Computed values

Task: estimate the MACE-MPA-0 (machine-learned potential) result for ordered Si0.5Ge0.5S2 [No. 4].
Answer: formation energy per atom -0.39 eV per atom

Q: What does PET-MAD-S 1.6 (machine-learned potential) give for INSr2 [No. 166]?
A: The formation energy per atom is -1.40 eV per atom.

Task: estimate the rev-vdW-DF2 result for Ge2InSbTe5 [R3m].
Answer: formation energy per atom -0.13 eV per atom

Q: What does DFT-PBEsol give for Mn3PtTe4 [No. 12] (moments aligned ferromagnetically)?
A: The formation energy per atom is -0.07 eV per atom.